First-principles data

LiBr(100) deposited on CsS(101)
functional: r2SCAN+rVV10 with HSE06 band edges
Ev(LiBr) - Ev(CsS): -3.28 eV
Ec(LiBr) - Ec(CsS): 0.153 eV

ZrGeO4(112) deposited on cubic HfO2(111)
functional: r2SCAN+rVV10 with HSE06 band edges
Ev(ZrGeO4) - Ev(HfO2): -0.568 eV
Ec(ZrGeO4) - Ec(HfO2): -0.178 eV